DFT results

Task: estimate the DFT-r2SCAN result for a fluorine–hydrogen defect pair (F_O–Hᵢ) in romarchite (SnO) (q = 0) (remark: such values missed their lab check, which had only other elements).
Answer: initial-state Sn 3d binding-energy shift from the perfect crystal (mean over 2 atoms 2.3 Å from the defect's centre) -0.05 eV, initial-state Sn 3d binding-energy shift from the perfect crystal (mean over 2 atoms 2.5 Å from the defect's centre) -0.02 eV, initial-state Sn 3d binding-energy shift from the perfect crystal (mean over 2 atoms 4.2 Å from the defect's centre) -0.01 eV, initial-state Sn 3d binding-energy shift from the perfect crystal (mean over 2 atoms 4.3 Å from the defect's centre) -0.08 eV and initial-state Sn 3d binding-energy shift from the perfect crystal (mean over 2 atoms 4.4 Å from the defect's centre) 0.07 eV